Simulation summary

Q: What does r2SCAN give for BaSrZr2O6 in Imm2?
A: The density ρ is 5.803 g/cm³, the mean nearest-neighbour distance is 2.203 Å, the cell length a is 5.890 Å, the unit-cell parameter b is 8.287 Å, the c lattice constant is 5.902 Å and the mean Sr-site bond distance (CN = 5) is 2.657 Å.

Q: What does PET-OMAD-S (machine-learned potential) give for Be2SnSiP4 in I-4 (remark: without LO-TO splitting)?
A: The highest Γ-point phonon frequency is 617 cm^-1.

Q: What does r2SCAN give for B₅PAs₂Sb₂ in No. 44 (remark: without LO-TO splitting)?
A: The highest Γ-point phonon frequency is 714 cm^-1.

Task: estimate the HSE06 result for SbGaS₃ in No. 161.
Answer: volume per atom 22.7 Å3/atom

Task: estimate the PBEsol result for Ti5Rh3 in P4/mmm.
Answer: elastic stiffness constant C33 245.2 GPa, elastic stiffness constant C44 86.19 GPa, Poisson's ratio (Hill) 0.337, speed of sound (longitudinal, polycrystalline) 5.909 km s⁻¹, transverse sound velocity vt of the polycrystalline aggregate 2.928 km s⁻¹ and θD from the mean sound velocity 398.7 K

Task: estimate the SOGGA result for W3SnS6Se2 in P3m1.
Answer: calculated E_gap 0.00 eV

Task: estimate the r2SCAN result for LaYPd₂Ga₂ in No. 164 (keeping the LaScPd₂Ga₂ lattice).
Answer: electronic DOS in a window of about ±0.2 eV centered on the Fermi energy 0.660 states/eV per atom, intraband plasma frequency ωp (isotropic average) 4.198 eV, ab-plane unscreened plasma frequency 4.197 eV, Drude plasma energy ħω_p along the c axis 4.199 eV, ⟨ρλ⟩ (orientational average) 13.55 10⁻¹⁶ Ω m² and in-plane ρλ product 14.05 10⁻¹⁶ Ω m²

Q: What does MACE-MPA-0 (machine-learned potential) give for Al₃Co₄Si₄ in No. 217?
A: The heat of formation is -0.15 eV/atom.

Task: estimate the SevenNet-0 (machine-learned potential) result for PdO2F in C2221 (remark: without LO-TO splitting).
Answer: highest Γ-point phonon frequency 926 cm^-1

Q: What does RS-DDH give for CdSbO2F in P21/m (-0.5% biaxial strain in the (100) plane)?
A: The calculated E_gap is 3.87 eV.

Task: estimate the MACE-MPA-0 (machine-learned potential) result for Ga₅P₂AsSb₂ in No. 160.
Answer: volume per atom 24.8 Å3/atom

Q: What does PET-OMAD-S (machine-learned potential) give for Ti₃Au in No. 63?
A: The heat of formation is -0.29 eV/atom.